Simulation summary

Calculations on NiCuAl2 [P4/mmm] (biaxial ε∥ = +0.5%, (100) plane) with GGA-PBEsol yield a lowest ω_opt(Γ) (< 0 if imaginary) of 149.9 cm^-1.
Calculations on fluorite-type cobalt disilicide [Fm-3m] ([001]–[110] shear strain: +1.5%) with GGA-PBE yield an electronic density of states near the Fermi level (within about 0.2 eV) of 0.353 states/eV per atom, an average Fermi velocity of 7.287 10⁵ m/s, a total energy per atom referenced to zero strain of 0.858 meV/atom and a shearing stress (τ) of 1.421 GPa.
Calculations on hexagonal dicobalt germanide [P6_3/mmc] (P = 10 GPa) with r²SCAN yield a volume of 11 Å3/atom.
Calculations on Au3In [Pm-3m] with r²SCAN (remark: doubtful: it includes the strain energy of another functional's geometry) yield a formation energy per atom of -0.1 eV per atom.
Calculations on FeCoMnNi [Pmmm] with PET-OMat-S (machine-learned potential) yield a modulus of rigidity (Hill average) of 80.58 GPa and a VRH-averaged elastic modulus E of 195.6 GPa. When FeCoMnNi (Fm-3m) is measured, the shear modulus is 77 GPa (polycrystal).
With rSCAN, we obtain for LiCo6P4 [P-6m2] (remark: doubtful: it includes the strain energy of another functional's geometry) a formation energy per atom of -0.6 eV per atom.
With r²SCAN, we obtain for BiSc2AlO6 [R3] a ρ_calc of 5.853 g/cm^3, an average nearest-neighbor distance of 2.004 angstrom, an a-axis length of 5.356 angstrom, a c-axis length of 14.45 angstrom and an average distance from the Sc site to its first coordination shell of 2.106 angstrom.
Calculations on YScAl2O6 [P-3m1] with MACE-MPA-0 (machine-learned potential) yield a lowest ω_opt(Γ) (< 0 if imaginary) of 120.7 cm^-1.
Calculations on GeSnO3 [Pm-3m] with PET-OMat-S (machine-learned potential) yield a volume of 13 Å3/atom.
With GGA-PBE, we obtain for Ag3V5P6 [I-43m] a largest local magnetic moment (spin contribution) of 1.740 μB.
Calculations on 1T-TiTe2 [P-3m1] (on the lattice of HfTe2) with optB88-vdW yield an electronic density of states near the Fermi level (within about 0.2 eV) of 0.445 states/eV per atom and an average Fermi velocity of 2.894 10⁵ m/s.
Calculations on CsCNS [Pnma] with r²SCAN yield a computed E_gap of 4.6 eV.
Calculations on BaSrCuO3 [Imm2] (biaxial ε∥ = +2%, (001) plane) with GGA-PBE yield a total energy per atom referenced to zero strain of 5.302 meV/atom and a mean biaxial stress (tension positive) of 2.613 GPa.
Calculations on ordered In0.25Ga0.25Al0.5N [Cm] (+2% (001) biaxial strain, out-of-plane dimension fixed) with GGA-PBE yield a me* of 0.16 m_0.
With PET-OMat-S (machine-learned potential), we obtain for CdGeNSb [P3m1] a C44 of 10.56 GPa.
With r²SCAN, we obtain for alpha-germanium(II) telluride [R3m] (biaxial ε∥ = -2.4%, (0001) plane) (remark: without LO-TO splitting) a highest Γ-point phonon frequency of 172 cm^-1. Measurements on unstrained GeTe (rhombohedral, R3m) find a highest zone-centre phonon of 140 cm⁻¹ (A1 mode, Raman).
With RPBE, we obtain for BaSr2O3 [P-3m1] (-3% [0001] uniaxial strain) (remark: without LO-TO splitting) a highest Γ-point phonon frequency of 410 cm^-1.
Calculations on Sr2TiSnO6 [I4/m] with r²SCAN+rVV10 yield a computed E_gap of 3.6 eV.
With PET-OMAD-S (machine-learned potential), we obtain for AlB2P3 [P3m1] (+1% uniaxial strain along [0001]) a volume of 14 Å3/atom.
With r²SCAN, we obtain for HfTi2IrSi4 [Pm] (+2.4% biaxial strain in the (001) plane) an electronic density of states near the Fermi level (within about 0.2 eV) of 0.457 states/eV per atom, a total energy per atom referenced to zero strain of 12.35 meV/atom and a mean biaxial stress (tension positive) of 5.559 GPa.
Calculations on ordered W0.25Mo0.75Te2 [Pm] (+2% (001) biaxial strain, out-of-plane dimension fixed) with PBE+D3(BJ) yield a computed E_gap of 0.0 eV.
Calculations on L12 LaPd3 [Pm-3m] with GGA-PBE (remark: doubtful) yield an electronic density of states near the Fermi level (within about 0.2 eV) of 0.259 states/eV per atom and an average Fermi velocity of 7.218 10⁵ m/s.
With HSE, we obtain for La2NiZnO6 [R-3] a computed Eg (direct) of 2.618 eV.
With DFT-LDA, we obtain for ordered Cd0.75Zn0.25Te0.5Se0.5 [Cmm2] (+0.75% [010] uniaxial strain) an a-axis length of 8.628 angstrom, a unit-cell edge length b of 8.756 angstrom, a c-axis length of 6.066 angstrom, a ρ_calc of 5.912 g/cm^3, an average nearest-neighbor distance of 2.560 angstrom and a minimum distance from Cd to its nearest neighbors of 2.632 angstrom.